{"formula": "amorphous In-Zn oxide (In:Zn = 5:1)", "case": "O atom (bonded to 4 In; 2.82 Å from the defect) at interstitial H (charge -1; as a hydroxyl; nearest metals Zn at 2.6 Å, In at 2.6 Å, In at 2.7 Å, In at 2.8 Å and In at 2.8 Å)", "xc": "r²SCAN", "remark": "such values missed their lab check; a learned potential made the glass; it may ionize in a larger cell; metals trap two of the electrons, and in HSE06 such forms are almost never as stable as charge +1; includes a lasting rearrangement of the glass", "¹⁷O quadrupole coupling C_Q (eQV_zz/h) [MHz]": 3.71, "quadrupolar asymmetry": 0.63}
{"formula": "amorphous In-Ga-Zn oxide (In:Ga:Zn = 2:3:1)", "case": "O atom (bonded to 1 In and 2 Ga; 3.11 Å from the defect) at an O vacancy (charge 0; the missing O was bonded to 2 In and 2 Ga; nearest metals Ga at 1.7 Å, In at 1.9 Å, Ga at 2.6 Å, In at 2.7 Å and Ga at 3.6 Å)", "xc": "r²SCAN", "remark": "such values missed their lab check; a learned potential made the glass", "¹⁷O quadrupole coupling C_Q (eQV_zz/h) [MHz]": 6.11, "quadrupolar asymmetry": 0.33}
{"formula": "amorphous 5:1:6 indium-gallium-zinc oxide", "case": "O atom (bonded to 2 In and 2 Zn; to 2 In and 1 Zn without the defect; 3.82 Å from the defect) at an O vacancy with one H 2.5 Å away (charge -1; as H on metal; the missing O was bonded to 2 In and 2 Zn; the metals nearest to the vacant site are In at 1.6 Å, In at 1.9 Å, In at 2.5 Å, Zn at 2.5 Å and Zn at 2.8 Å)", "xc": "r²SCAN", "remark": "such values missed their lab check; a learned potential made the glass; it may ionize in a larger cell; metals trap two of the electrons, and in HSE06 such forms are almost never as stable as charge +1; includes a lasting rearrangement of the glass", "¹⁷O quadrupole coupling C_Q (eQV_zz/h) [MHz]": 2.18, "quadrupolar asymmetry": 0.57}
{"formula": "amorphous 2:1:1 indium-gallium-zinc oxide", "case": "O atom (bonded to 3 In and 1 Zn; 3.94 Å from the defect) at interstitial H (charge +1; as a hydroxyl; nearest metals Zn at 2.5 Å, In at 2.6 Å, Zn at 2.7 Å, Ga at 2.9 Å and Zn at 2.9 Å)", "xc": "r²SCAN", "remark": "such values missed their lab check; a learned potential made the glass; includes a lasting rearrangement of the glass; the sign means little, as η is near 1", "¹⁷O quadrupole coupling C_Q (eQV_zz/h) [MHz]": -1.23, "quadrupolar asymmetry": 0.96}
{"formula": "amorphous ternary oxide containing indium and gallium in a mole ratio of 1 to 5", "case": "O atom (bonded to 3 In and 1 Ga at 2.06 to 2.26 Å), no defects, quench #8", "xc": "LAK on r2SCAN geometries", "remark": "such values missed their lab check; a learned potential made the glass; the sign means little, as η is near 1", "¹⁷O quadrupole coupling C_Q (eQV_zz/h) [MHz]": 1.96}
{"formula": "amorphous ternary oxide containing gallium and zinc in a mole ratio of 2 to 1", "case": "O atom (bonded to 2 Ga and 2 Zn; to 2 Ga and 1 Zn without the defect; 3.75 Å from the defect) at an O vacancy with one H 2.0 Å away (charge -1; as H on metal; the missing O was bonded to 2 Ga and 2 Zn; the metals nearest to the vacant site are Ga at 1.5 Å, Zn at 1.6 Å, Ga at 2.0 Å, Zn at 2.7 Å and Zn at 2.8 Å)", "xc": "HSE06 on r2SCAN geometries", "remark": "such values missed their lab check; a learned potential made the glass; metals trap two of the electrons; the sign means little, as η is near 1", "¹⁷O quadrupole coupling C_Q (eQV_zz/h) [MHz]": -3.20}
{"formula": "amorphous ternary oxide containing indium and gallium in a mole ratio of 1 to 2", "case": "O atom (bonded to 3 Ga at 1.85 to 1.91 Å), no defects, quench #8", "xc": "r2SCAN with semicore states", "remark": "such values missed their lab check; a learned potential made the glass", "¹⁷O quadrupole coupling C_Q (eQV_zz/h) [MHz]": 6.10}
{"formula": "amorphous 1:4:1 indium-gallium-zinc oxide", "case": "O atom (neighbours Zn at 1.88 Å (which has 4 O), Ga at 1.88 Å (4 O), Ga at 1.90 Å (5 O); 2.03 Å from the defect) at an O vacancy (charge +2; the missing O was bonded to 1 In, 2 Ga and 1 Zn; nearest metals Ga at 1.9 Å, Zn at 2.2 Å, In at 2.3 Å, Ga at 2.4 Å and Ga at 3.5 Å)", "xc": "HSE06 on r2SCAN geometries", "remark": "such values missed their lab check; a learned potential made the glass; includes a lasting rearrangement of the glass", "¹⁷O quadrupole coupling C_Q (eQV_zz/h) [MHz]": 6.47, "quadrupolar asymmetry": 0.37}
{"formula": "glassy Ga2O3", "case": "O atom (bonded to 3 Ga; 2.58 Å from the defect) at an O vacancy holding one H (charge -1; as H on metal; the missing O was bonded to 3 Ga; nearest metals Ga at 1.4 Å, Ga at 1.5 Å, Ga at 2.6 Å, Ga at 2.8 Å and Ga at 3.4 Å)", "xc": "r²SCAN", "remark": "such values missed their lab check; a learned potential made the glass; the structure isn't a minimum in HSE06; metals trap two of the electrons", "¹⁷O quadrupole coupling C_Q (eQV_zz/h) [MHz]": 6.54, "quadrupolar asymmetry": 0.51}
{"formula": "low-density a-InGaZnO4 (ρ = 5.53 g/cm³)", "case": "O atom (bonded to 4 In; 3.60 Å from the defect) at an O vacancy with one H 2.6 Å away (charge -1; as H on metal; the missing O was bonded to 2 In and 1 Zn; the metals nearest to the vacant site are In at 1.5 Å, In at 1.9 Å, Zn at 3.3 Å, Zn at 3.4 Å and Zn at 3.5 Å)", "xc": "LAK on r2SCAN geometries", "remark": "such values missed their lab check; a learned potential made the glass; the structure isn't a minimum in HSE06; metals trap two of the electrons, and in HSE06 such forms are almost never as stable as charge +1", "¹⁷O quadrupole coupling C_Q (eQV_zz/h) [MHz]": 2.15}
{"formula": "amorphous ternary oxide containing gallium and zinc in a mole ratio of 1 to 1", "case": "O atom (bonded to 1 Ga and 3 Zn at 1.92 to 2.18 Å), no defects, quench #4", "xc": "LAK on r2SCAN geometries", "remark": "such values missed their lab check; a learned potential made the glass", "¹⁷O quadrupole coupling C_Q (eQV_zz/h) [MHz]": -2.37}
{"formula": "amorphous 1:2:1 indium-gallium-zinc oxide", "case": "O atom (bonded to 1 In, 1 Ga and 1 Zn at 1.81 to 2.06 Å), no defects, quench #6", "xc": "LAK on r2SCAN geometries", "remark": "such values missed their lab check; a learned potential made the glass; the sign means little, as η is near 1", "¹⁷O quadrupole coupling C_Q (eQV_zz/h) [MHz]": -4.59}
{"formula": "amorphous 1:3:6 indium-gallium-zinc oxide", "case": "O atom (bonded to 1 Ga and 2 Zn; to 1 Ga and 3 Zn without the defect; 1.76 Å from the defect) at interstitial H (charge +1; as a hydroxyl; nearest metals Zn at 2.2 Å, Zn at 2.4 Å, Ga at 2.4 Å, In at 2.7 Å and Zn at 2.8 Å)", "xc": "HSE06 on r2SCAN geometries", "remark": "such values missed their lab check; a learned potential made the glass", "¹⁷O quadrupole coupling C_Q (eQV_zz/h) [MHz]": 3.35}
{"formula": "amorphous 5:1:3 indium-gallium-zinc oxide", "case": "O atom (bonded to 1 In, 1 Ga and 2 Zn; 2.79 Å from the defect) at interstitial H (charge -1; as a hydroxyl; nearest metals Zn at 2.3 Å, In at 2.6 Å, Ga at 2.8 Å, In at 2.9 Å and Zn at 3.0 Å)", "xc": "LAK on r2SCAN geometries", "remark": "such values missed their lab check; a learned potential made the glass; it may ionize in a larger cell; metals trap two of the electrons, and in HSE06 such forms are almost never as stable as charge +1", "¹⁷O quadrupole coupling C_Q (eQV_zz/h) [MHz]": -2.53}
{"formula": "amorphous 4:1:1 indium-gallium-zinc oxide", "case": "O atom (bonded to 2 In and 1 Ga; 2.90 Å from the defect) at an O vacancy holding one H (charge -1; as H on metal; the missing O was bonded to 3 In; nearest metals In at 1.4 Å, In at 2.2 Å, In at 2.6 Å, In at 3.6 Å and Ga at 3.8 Å)", "xc": "LAK on r2SCAN geometries", "remark": "such values missed their lab check; a learned potential made the glass; metals trap two of the electrons, and in HSE06 such forms are almost never as stable as charge +1; includes a lasting rearrangement of the glass", "¹⁷O quadrupole coupling C_Q (eQV_zz/h) [MHz]": 5.27}
{"formula": "amorphous 3:2:1 indium-gallium-zinc oxide", "case": "O atom (bonded to 1 In and 2 Ga; to 2 In and 2 Ga without the defect; 3.31 Å from the defect) at an O vacancy holding two H (charge +2; as one H on metal and a hydroxyl; the missing O was bonded to 2 In, 1 Ga and 1 Zn; nearest metals Zn at 1.8 Å, Ga at 1.9 Å, In at 2.8 Å, In at 2.8 Å and In at 3.2 Å)", "xc": "r²SCAN", "remark": "such values missed their lab check; a learned potential made the glass", "¹⁷O quadrupole coupling C_Q (eQV_zz/h) [MHz]": 3.90, "quadrupolar asymmetry": 0.40}
{"formula": "amorphous ternary oxide containing gallium and zinc in a mole ratio of 1 to 2", "case": "O atom (bonded to 1 Ga and 2 Zn; to 1 Ga and 3 Zn without the defect; 2.79 Å from the defect) at an O vacancy with one H 3.9 Å away (charge -1; as H on metal; the missing O was bonded to 4 Zn; the metals nearest to the vacant site are Zn at 1.6 Å, Zn at 1.8 Å, Zn at 1.9 Å, Zn at 2.1 Å and Zn at 2.9 Å)", "xc": "r²SCAN", "remark": "such values missed their lab check; a learned potential made the glass; it may ionize in a larger cell; metals trap two of the electrons, and in HSE06 such forms are almost never as stable as charge +1", "¹⁷O quadrupole coupling C_Q (eQV_zz/h) [MHz]": 4.27, "quadrupolar asymmetry": 0.20}
{"formula": "amorphous ternary oxide containing indium and zinc in a mole ratio of 2 to 1", "case": "O atom (bonded to 4 In; 3.71 Å from the defect) at an O vacancy holding two H (charge +2; as one H on metal and a hydroxyl; the missing O was bonded to 2 In and 2 Zn; nearest metals Zn at 2.2 Å, In at 2.2 Å, Zn at 2.3 Å, In at 2.6 Å and In at 2.9 Å)", "xc": "r²SCAN", "remark": "such values missed their lab check; a learned potential made the glass; includes a lasting rearrangement of the glass", "¹⁷O quadrupole coupling C_Q (eQV_zz/h) [MHz]": 2.22, "quadrupolar asymmetry": 0.86}
{"formula": "amorphous 2:1:2 indium-gallium-zinc oxide", "case": "O atom (bonded to 2 In and 1 Zn at 1.97 to 2.09 Å), no defects, quench #6", "xc": "LAK on r2SCAN geometries", "remark": "such values missed their lab check; a learned potential made the glass", "¹⁷O quadrupole coupling C_Q (eQV_zz/h) [MHz]": 4.03}
{"formula": "amorphous ternary oxide containing indium and gallium in a mole ratio of 2 to 1", "case": "O atom (bonded to 4 In; 3.53 Å from the defect) at interstitial H (charge +1; as a hydroxyl; nearest metals In at 2.5 Å, In at 2.7 Å, In at 2.7 Å, In at 2.8 Å and In at 2.9 Å)", "xc": "LAK on r2SCAN geometries", "remark": "such values missed their lab check; a learned potential made the glass", "¹⁷O quadrupole coupling C_Q (eQV_zz/h) [MHz]": 1.99}
{"formula": "amorphous ternary oxide containing indium and gallium in a mole ratio of 1 to 1", "case": "O atom (bonded to 3 Ga; 3.87 Å from the defect) at interstitial H (charge -1; as H on metal; nearest metals In at 1.8 Å, In at 2.1 Å, Ga at 2.7 Å, In at 3.2 Å and Ga at 3.4 Å)", "xc": "HSE06 on r2SCAN geometries", "remark": "such values missed their lab check; a learned potential made the glass; usually not the lowest form at this charge; includes a lasting rearrangement of the glass", "¹⁷O quadrupole coupling C_Q (eQV_zz/h) [MHz]": 3.69}
{"formula": "amorphous ternary oxide containing indium and zinc in a mole ratio of 1 to 5", "case": "O atom (bonded to 2 In and 2 Zn at 1.97 to 2.22 Å), no defects, quench #3", "xc": "r2SCAN with semicore states", "remark": "such values missed their lab check; a learned potential made the glass", "¹⁷O quadrupole coupling C_Q (eQV_zz/h) [MHz]": 3.18}
{"formula": "amorphous In-Ga-Zn oxide (In:Ga:Zn = 10:1:1)", "case": "O atom (bonded to 4 In at 2.12 to 2.23 Å), defect-free, quenched sample 5", "xc": "LAK on r2SCAN geometries", "remark": "such values missed their lab check; a learned potential made the glass; the sign means little, as η is near 1", "¹⁷O quadrupole coupling C_Q (eQV_zz/h) [MHz]": 1.75}
{"formula": "amorphous ternary oxide containing indium and zinc in a mole ratio of 1 to 3", "case": "O atom (bonded to 1 In and 3 Zn at 1.95 to 2.25 Å), no defects, quench #7", "xc": "r2SCAN with semicore states", "remark": "such values missed their lab check; a learned potential made the glass", "¹⁷O quadrupole coupling C_Q (eQV_zz/h) [MHz]": -2.60}